r2SCAN+D3(BJ)-ATM predicts that Rb2Ag2TiSe4 (space group C222) has a ΔHf of -1.08 eV atom⁻¹.

LDA predicts that TaAu (space group Pmmn) has a ΔHf of -0.13 eV atom⁻¹.

PBEsol gives CaAuCuGe2 (space group I-4m2) a ΔHf of -0.44 eV atom⁻¹.

PBEsol predicts that Ga2SSe2 (space group I41md) has a ΔHf of -0.57 eV atom⁻¹.

LDA predicts that PbGe5 (space group P3m1) has a ΔHf of 0.12 eV atom⁻¹.

r2SCAN predicts that barium antimonate (space group P-31m) has a ΔHf of -2.15 eV atom⁻¹.

r2SCAN gives MgZn2Se2Te (space group Cmc21) a ΔHf of -0.94 eV atom⁻¹.

r2SCAN+SOC predicts that In3AlSb2As2 (space group R3m) (remark: doubtful: it includes the strain energy of another functional's geometry) has a ΔHf of -0.31 eV atom⁻¹.

r2SCAN-L predicts that La6As2Se3S (space group C2) (remark: doubtful: it includes the strain energy of another functional's geometry) has a ΔHf of -2.10 eV atom⁻¹.

LDA predicts that As2Al2N3P (space group Pmm2) (remark: doubtful: it includes the strain energy of another functional's geometry) has a ΔHf of -0.20 eV atom⁻¹.

PBEsol gives YInSTe (space group R3m) a ΔHf of -1.18 eV atom⁻¹.

HSE06 gives YScCSe (space group P63mc) a ΔHf of -1.35 eV atom⁻¹.

r2SCAN predicts that Ga3Al2Bi3Sb2 (space group C2) has a ΔHf of -0.10 eV atom⁻¹.

r2SCAN predicts that Tl2In2Br5Cl (space group P1) has a ΔHf of -1.08 eV atom⁻¹.

PBEsol gives HgZn4S4Se (space group R3m) a ΔHf of -0.65 eV atom⁻¹.

PBEsol gives MnNi5 (space group Cmmm) a ΔHf of -0.05 eV atom⁻¹.

rSCAN predicts that ZrAuGa (space group P6_3/mmc) has a ΔHf of -0.63 eV atom⁻¹.

PBEsol gives K2LiInCl6 (space group P-3m1) a ΔHf of -1.67 eV atom⁻¹.

BEEF-vdW predicts that RuNiGaAl (space group Pmmm) has a ΔHf of -0.56 eV atom⁻¹.

PET-OMat-S+D3(BJ) (machine-learned potential) predicts that Y4ScAlN6 (space group C2/m) has a ΔHf of -1.71 eV atom⁻¹.

GAM predicts that SrYScTe4 (space group P2/m) has a ΔHf of -1.00 eV atom⁻¹.

LDA gives Ti2Au (space group I4/mcm) (remark: doubtful: it includes the strain energy of another functional's geometry) a ΔHf of -0.14 eV atom⁻¹.

PBEsol gives MnZn3O4 (space group P-43m) a ΔHf of -1.39 eV atom⁻¹.

MS2 predicts that In4AlAsBi4 (space group R3m) (remark: doubtful: it includes the strain energy of another functional's geometry) has a ΔHf of 0.05 eV atom⁻¹.

WC gives Cs2SnGeF2Br4 (space group Pm) a ΔHf of -1.69 eV atom⁻¹.

PET-OMAD-S (machine-learned potential) gives MgPt6Cu (space group Fm-3m) a ΔHf of -0.33 eV atom⁻¹.

Experiment gives NbGe2 (P6222) a formation enthalpy of -20.8 kcal/mol (298 K). mBEEF predicts that NbGe2 (space group I4/mmm) has a ΔHf of -0.32 eV atom⁻¹.

PET-OMat-S (machine-learned potential) predicts that Sr2AuN (space group R-3m) has a ΔHf of -0.66 eV atom⁻¹.

PBEsol+D3(BJ) gives KNaSb2O4 (space group C2) (remark: doubtful: it includes the strain energy of another functional's geometry) a ΔHf of -1.61 eV atom⁻¹.

BEEF-vdW predicts that HfV3N4 (space group I4/mmm) has a ΔHf of -1.05 eV atom⁻¹.

PET-OMat-S (machine-learned potential) gives AgGaGeSe4 (space group I-4) a ΔHf of -0.38 eV atom⁻¹.

r2SCAN gives Rb2SiCl6 (space group Fm-3m) a ΔHf of -1.76 eV atom⁻¹.